Calculated properties

According to r2SCAN+rVV10, Sr4Bi2O (I4mm, #107) has a density of 5.96 g/cm^3, a decomposition energy ΔE_d (compound minus competing phases) of -73 meV per atom and a cohesive energy of the solid of 3.98 eV atom⁻¹.
According to rev-vdW-DF2, PbBrCl (Pnma, #62) has a ΔE_f of -1.15 eV atom⁻¹.
At the r2SCAN+rVV10 level, BaSrTh2N4 (P63/mmc) shows a ΔE_f of -1.54 eV atom⁻¹.
At the DFT-r2SCAN level, Y4PdTl12 (Im-3m, #229) shows a density of 10.94 g/cm^3, a decomposition energy ΔE_d (compound minus competing phases) of 87 meV per atom, a cohesive energy of the solid of 2.94 eV atom⁻¹ and a N(E_F) of 0.30 per eV per atom.
At the DFT-r2SCAN level, LiB3 (P42/mmc) shows a magnetic moment of 0.00 μB/atom.
According to DFT-r2SCAN, CaScOsH6 (F-43m, #216) has an atomic volume of 9.5 Å³ per atom.
At the r2SCAN+rVV10 level, HgScAsI2 (P3m1, #156) shows a conduction-band density of states effective mass of 2.20 mₑ, a m*_e along the lightest axis of 0.68 mₑ, a maximum directional electron effective mass of 1.84 mₑ, an energy separation to the next conduction band at the CBM of 1.38 eV, a hole density-of-states effective mass of 2.59 mₑ and a smallest principal effective mass of holes of 0.96 mₑ.
According to DFT-r2SCAN, Li12Zn3Al3Sn2 (R3m) has a wavenumber of the lowest optical phonon at the Γ point of 50 cm^-1 and a frequency of the highest optical mode at q = 0 neglecting LO–TO splitting of 409 cm^-1.